First-principles data

With r²SCAN+rVV10, we obtain for tetragonal GaGe2Bi (I-42d, #122) a modulus of rigidity (G) of 31 GPa and a Young's modulus (Y) of 79 GPa. Calculations on tetragonal MnTiO4 (P4/m, #83) with r²SCAN+U yield a modulus of rigidity (G) of 47 GPa and a Young's modulus (Y) of 127 GPa.